Simulation summary

Ag$_2$IrSc$_8$ (space group C2/m, monoclinic) by r²SCAN → net spin moment 0.07 Bohr magnetons per atom